{"formula": "Si3C", "sg": "P-4m2, no. 115", "case": "biaxially strained by +3.6% in the (001) plane", "xc": "Tersoff (force field)", "remark": "without LO-TO splitting", "highest Γ-point phonon frequency [cm⁻¹]": 815}
{"formula": "ordered SnS1.25Se0.75", "sg": "R3m, no. 160", "case": "biaxially strained by +0.8% in the (0001) plane", "xc": "LDA", "strain-induced change in total energy [meV/atom]": 0.881, "average in-plane stress (tensile positive) [GPa]": 0.795}
{"formula": "KBiZr2O6", "sg": "P4/mmm, no. 123", "xc": "SCAN", "calculated Eg^dir [eV]": 2.914}
{"formula": "Bi4Sn", "sg": "I4/mmm, no. 139", "xc": "r²SCAN+D3(BJ)", "remark": "doubtful: it includes the strain energy of another functional's geometry", "formation enthalpy [eV atom⁻¹]": 0.21}